{"formula": "amorphous In-Ga-Zn oxide (In:Ga:Zn = 2:1:3)", "case": "Zn atom (bonded to 4 O; 3.92 Å from the defect) at interstitial H (charge -1; as H on metal; nearest metals In at 1.9 Å, In at 2.0 Å, In at 3.0 Å, Zn at 3.5 Å and Zn at 3.6 Å)", "xc": "r²SCAN", "remark": "not checked against measurements; a learned potential made the glass; usually not the lowest form at this charge; includes a lasting rearrangement of the glass; without the cell's charged background, about 0.2 eV higher per unit of positive charge; with the core hole its sign may differ", "initial-state zinc 1s core-electron binding energy minus its mean value in the film without defects [eV]": 0.15, "ΔEB(Zn 1s, initial state) with respect to the same site in the defect-free cell [eV]": 0.10}
{"formula": "amorphous indium-zinc oxide (1:5 In:Zn)", "case": "Zn atom (bonded to 4 O; 2.82 Å from the defect) at an O vacancy holding one H (charge +1; as H on metal; the missing O was bonded to 1 In and 3 Zn; nearest metals Zn at 2.1 Å, Zn at 2.2 Å, Zn at 2.4 Å, In at 2.4 Å and Zn at 3.1 Å)", "xc": "r²SCAN", "remark": "not checked against measurements; a learned potential made the glass; without the cell's charged background, about 0.2 eV higher per unit of positive charge; with the core hole its sign may differ", "initial-state zinc 1s core-electron binding energy minus its mean value in the film without defects [eV]": 0.06, "ΔEB(Zn 1s, initial state) with respect to the same site in the defect-free cell [eV]": -0.03}
{"formula": "amorphous indium-zinc oxide (2:1 In:Zn)", "case": "Zn atom (neighbours O at 1.92, 1.94, 2.00 and 2.07 Å; nearest metal Zn at 2.95 Å), undefected host, quenched structure no. 3", "xc": "r²SCAN", "remark": "not checked against measurements; a learned potential made the glass", "initial-state zinc 1s core-electron binding energy minus its mean value in the film without defects [eV]": 0.05}
{"formula": "amorphous InGaZnO_x (In/Ga/Zn molar ratio 2/3/1)", "case": "Zn atom (with a share of the trapped electrons; neighbours O at 1.89, 1.95 and 2.11 Å; nearest metal Ga at 2.45 Å; 1.95 Å from the defect) at an O vacancy (charge 0; the missing O was bonded to 1 In, 1 Ga and 2 Zn; nearest metals Ga at 1.3 Å, Zn at 1.8 Å, Zn at 1.9 Å, In at 2.4 Å and In at 3.3 Å)", "xc": "r²SCAN", "remark": "not checked against measurements; a learned potential made the glass; with the core hole its sign may differ", "initial-state zinc 1s core-electron binding energy minus its mean value in the film without defects [eV]": 0.89, "ΔEB(Zn 1s, initial state) with respect to the same site in the defect-free cell [eV]": 0.89}
{"formula": "amorphous In-Ga-Zn oxide (In:Ga:Zn = 5:1:6)", "case": "Zn atom (bonded to 5 O; 3.97 Å from the defect) at interstitial H (charge +1; as a hydroxyl; nearest metals Zn at 2.5 Å, Zn at 2.5 Å, Zn at 2.5 Å, Zn at 2.6 Å and Zn at 2.8 Å)", "xc": "r²SCAN", "remark": "not checked against measurements; a learned potential made the glass; includes a lasting rearrangement of the glass; without the cell's charged background, about 0.2 eV higher per unit of positive charge; with the core hole its sign may differ", "initial-state zinc 1s core-electron binding energy minus its mean value in the film without defects [eV]": 0.14, "ΔEB(Zn 1s, initial state) with respect to the same site in the defect-free cell [eV]": 0.07}
{"formula": "amorphous InGaZnO_x (In/Ga/Zn molar ratio 1/3/6)", "case": "Zn atom (bonded to 4 O; 3.77 Å from the defect) at an O vacancy (charge 0; the missing O was bonded to 1 Ga and 3 Zn; nearest metals Zn at 1.5 Å, Ga at 1.6 Å, Zn at 2.0 Å, Zn at 2.7 Å and Zn at 3.5 Å)", "xc": "r²SCAN", "remark": "not checked against measurements; a learned potential made the glass; with the core hole its sign may differ", "initial-state zinc 1s core-electron binding energy minus its mean value in the film without defects [eV]": 0.36, "ΔEB(Zn 1s, initial state) with respect to the same site in the defect-free cell [eV]": -0.01}
{"formula": "amorphous In-Ga-Zn oxide (In:Ga:Zn = 10:1:1)", "case": "Zn atom (bonded to 5 O; 3.84 Å from the defect) at an O vacancy (charge 0; the missing O was bonded to 3 In and 1 Ga; nearest metals Ga at 1.7 Å, In at 1.9 Å, In at 2.4 Å, In at 2.9 Å and In at 3.5 Å)", "xc": "r²SCAN", "remark": "not checked against measurements; a learned potential made the glass; with the core hole its sign may differ", "initial-state zinc 1s core-electron binding energy minus its mean value in the film without defects [eV]": 0.14, "ΔEB(Zn 1s, initial state) with respect to the same site in the defect-free cell [eV]": 0.02}
{"formula": "amorphous gallium-zinc oxide (1:1 Ga:Zn)", "case": "Zn atom (bonded to 4 O; 3.62 Å from the defect) at an O vacancy (charge 0; the missing O was bonded to 2 Ga and 2 Zn; nearest metals Ga at 1.2 Å, Ga at 1.6 Å, Zn at 2.4 Å, Zn at 2.4 Å and Zn at 3.4 Å)", "xc": "r²SCAN", "remark": "not checked against measurements; a learned potential made the glass; with the core hole its sign may differ", "initial-state zinc 1s core-electron binding energy minus its mean value in the film without defects [eV]": -0.40, "ΔEB(Zn 1s, initial state) with respect to the same site in the defect-free cell [eV]": -0.29}
{"formula": "amorphous Ga-Zn oxide (Ga:Zn = 1:5)", "case": "Zn atom (bonded to 4 O; 2.42 Å from the defect) at interstitial H (charge -1; as a hydroxyl; nearest metals Zn at 2.4 Å, Ga at 2.4 Å, Zn at 2.5 Å, Zn at 2.7 Å and Zn at 2.7 Å)", "xc": "r²SCAN", "remark": "not checked against measurements; a learned potential made the glass; metals trap two of the electrons, and in HSE06 such forms are almost never as stable as charge +1; includes a lasting rearrangement of the glass; without the cell's charged background, about 0.2 eV higher per unit of positive charge; with the core hole its sign may differ", "initial-state zinc 1s core-electron binding energy minus its mean value in the film without defects [eV]": 0.25, "ΔEB(Zn 1s, initial state) with respect to the same site in the defect-free cell [eV]": 0.24}
{"formula": "amorphous InGaZnO_x (In/Ga/Zn molar ratio 2/1/2)", "case": "Zn atom (bonded to 4 O; 3.98 Å from the defect) at an O vacancy holding one H (charge +1; as H on metal; the missing O was bonded to 2 In and 1 Ga; nearest metals In at 2.0 Å, Ga at 2.0 Å, In at 2.1 Å, Ga at 3.2 Å and Zn at 3.6 Å)", "xc": "r²SCAN", "remark": "not checked against measurements; a learned potential made the glass; includes a lasting rearrangement of the glass; without the cell's charged background, about 0.2 eV higher per unit of positive charge; with the core hole its sign may differ", "initial-state zinc 1s core-electron binding energy minus its mean value in the film without defects [eV]": -0.07, "ΔEB(Zn 1s, initial state) with respect to the same site in the defect-free cell [eV]": 0.04}
{"formula": "amorphous In-Zn oxide (In:Zn = 1:2)", "case": "Zn atom (bonded to 5 O; to 4 O without the defect; 3.74 Å from the defect) at interstitial H (charge -1; as H on metal; nearest metals Zn at 1.8 Å, In at 2.0 Å, In at 2.1 Å, Zn at 2.9 Å and Zn at 2.9 Å)", "xc": "r²SCAN", "remark": "not checked against measurements; a learned potential made the glass; usually not the lowest form at this charge; includes a lasting rearrangement of the glass; without the cell's charged background, about 0.2 eV higher per unit of positive charge; with the core hole its sign may differ", "initial-state zinc 1s core-electron binding energy minus its mean value in the film without defects [eV]": -0.09, "ΔEB(Zn 1s, initial state) with respect to the same site in the defect-free cell [eV]": 0.13}
{"formula": "amorphous indium-zinc oxide (1:1 In:Zn)", "case": "Zn atom (neighbours O at 1.93, 2.00, 2.01 and 2.05 Å; nearest metal Zn at 3.02 Å), undefected host, quenched structure no. 6", "xc": "r²SCAN", "remark": "not checked against measurements; a learned potential made the glass", "initial-state zinc 1s core-electron binding energy minus its mean value in the film without defects [eV]": 0.25}
{"formula": "amorphous In-Ga-Zn oxide (In:Ga:Zn = 1:1:4)", "case": "Zn atom (bonded to 4 O; 3.80 Å from the defect) at an O vacancy (charge +2; the missing O was bonded to 1 In, 1 Ga and 2 Zn; nearest metals Zn at 2.6 Å, In at 2.6 Å, Ga at 2.7 Å, Zn at 2.8 Å and Ga at 3.2 Å)", "xc": "r²SCAN", "remark": "not checked against measurements; a learned potential made the glass; without the cell's charged background, about 0.2 eV higher per unit of positive charge; with the core hole its sign may differ", "initial-state zinc 1s core-electron binding energy minus its mean value in the film without defects [eV]": -0.07, "ΔEB(Zn 1s, initial state) with respect to the same site in the defect-free cell [eV]": -0.10}
{"formula": "amorphous InGaZnO_x (In/Ga/Zn molar ratio 1/2/1)", "case": "Zn atom (neighbours O at 1.89, 1.97, 1.98 and 2.00 Å; nearest metal Zn at 2.66 Å), undefected host, quenched structure no. 7", "xc": "r²SCAN", "remark": "not checked against measurements; a learned potential made the glass", "initial-state zinc 1s core-electron binding energy minus its mean value in the film without defects [eV]": 0.21}
{"formula": "amorphous InGaZnO_x (In/Ga/Zn molar ratio 1/1/2)", "case": "Zn atom (bonded to 4 O; 3.31 Å from the defect) at an O vacancy with one H 3.1 Å away (charge -1; as H on metal; the missing O was bonded to 1 In, 1 Ga and 2 Zn; the metals nearest to the vacant site are In at 1.7 Å, In at 2.1 Å, Zn at 2.2 Å, Ga at 2.7 Å and Zn at 3.2 Å)", "xc": "r²SCAN", "remark": "not checked against measurements; a learned potential made the glass; metals trap two of the electrons, and in HSE06 such forms are almost never as stable as charge +1; includes a lasting rearrangement of the glass; without the cell's charged background, about 0.2 eV higher per unit of positive charge; with the core hole its sign may differ", "initial-state zinc 1s core-electron binding energy minus its mean value in the film without defects [eV]": -0.33, "ΔEB(Zn 1s, initial state) with respect to the same site in the defect-free cell [eV]": 0.01}
{"formula": "amorphous indium-zinc oxide (1:3 In:Zn)", "case": "Zn atom (bonded to 4 O; 2.77 Å from the defect) at interstitial H (charge -1; as H on metal; nearest metals Zn at 1.6 Å, Zn at 1.7 Å, Zn at 2.8 Å, Zn at 3.1 Å and Zn at 3.2 Å)", "xc": "r²SCAN", "remark": "not checked against measurements; a learned potential made the glass; usually not the lowest form at this charge; includes a lasting rearrangement of the glass; without the cell's charged background, about 0.2 eV higher per unit of positive charge; with the core hole its sign may differ", "initial-state zinc 1s core-electron binding energy minus its mean value in the film without defects [eV]": 0.13, "ΔEB(Zn 1s, initial state) with respect to the same site in the defect-free cell [eV]": 0.26}
{"formula": "amorphous gallium-zinc oxide (2:1 Ga:Zn)", "case": "Zn atom (bonded to 4 O; 2.99 Å from the defect) at an O vacancy (charge +2; the missing O was bonded to 2 Ga and 1 Zn; nearest metals Zn at 1.8 Å, Ga at 2.1 Å, Ga at 2.6 Å, Zn at 3.0 Å and Ga at 3.3 Å)", "xc": "r²SCAN", "remark": "not checked against measurements; a learned potential made the glass; without the cell's charged background, about 0.2 eV higher per unit of positive charge; with the core hole its sign may differ", "initial-state zinc 1s core-electron binding energy minus its mean value in the film without defects [eV]": 0.31, "ΔEB(Zn 1s, initial state) with respect to the same site in the defect-free cell [eV]": 0.23}
{"formula": "amorphous InGaZnO_x (In/Ga/Zn molar ratio 1/4/1)", "case": "Zn atom (bonded to 5 O; 3.55 Å from the defect) at interstitial H (charge +1; as a hydroxyl; nearest metals Ga at 2.3 Å, Zn at 2.4 Å, Zn at 2.4 Å, Ga at 2.7 Å and Ga at 3.0 Å)", "xc": "r²SCAN", "remark": "not checked against measurements; a learned potential made the glass; without the cell's charged background, about 0.2 eV higher per unit of positive charge; with the core hole its sign may differ", "initial-state zinc 1s core-electron binding energy minus its mean value in the film without defects [eV]": 0.30, "ΔEB(Zn 1s, initial state) with respect to the same site in the defect-free cell [eV]": 0.01}
{"formula": "amorphous InGaZnO_x (In/Ga/Zn molar ratio 2/1/1)", "case": "Zn atom (bonded to 5 O; 3.70 Å from the defect) at an O vacancy with one H 2.1 Å away (charge -1; as H on metal; the missing O was bonded to 2 In and 1 Ga; the metals nearest to the vacant site are Ga at 1.5 Å, In at 1.7 Å, In at 2.3 Å, Ga at 3.8 Å and In at 3.9 Å)", "xc": "r²SCAN", "remark": "not checked against measurements; a learned potential made the glass; metals trap two of the electrons, and in HSE06 such forms are almost never as stable as charge +1; without the cell's charged background, about 0.2 eV higher per unit of positive charge; with the core hole its sign may differ", "initial-state zinc 1s core-electron binding energy minus its mean value in the film without defects [eV]": -0.24, "ΔEB(Zn 1s, initial state) with respect to the same site in the defect-free cell [eV]": -0.20}
{"formula": "amorphous InGaZnO_x (In/Ga/Zn molar ratio 3/1/2)", "case": "Zn atom (neighbours O at 1.96, 1.98 and 2.00 Å; H at 1.64 Å; nearest metal Zn at 3.05 Å; 1.64 Å from the defect) at interstitial H (charge -1; as H on metal; nearest metals Zn at 1.6 Å, Zn at 1.8 Å, Zn at 3.0 Å, Zn at 3.6 Å and Ga at 3.7 Å)", "xc": "r²SCAN", "remark": "not checked against measurements; a learned potential made the glass; usually not the lowest form at this charge; includes a lasting rearrangement of the glass; without the cell's charged background, about 0.2 eV higher per unit of positive charge; with the core hole its sign may differ", "initial-state zinc 1s core-electron binding energy minus its mean value in the film without defects [eV]": 0.36, "ΔEB(Zn 1s, initial state) with respect to the same site in the defect-free cell [eV]": 0.11}